crystal  space group  case  functional  calculated largest eigenvalue gap in the neighborhood of the Fermi level [eV]  calculated HOMO-LUMO gap [eV]  net spin magnetic moment per cell [μ_B]  max. atomic spin moment ms [μ_B]
trigonal Mo2SSeTe2  P3m1  neutral molybdenum antisite on the tellurium site (Mo_Te) (site 1 of 2), 24-atom cell  HSE06@PBE  0.435  0.435  2  1.209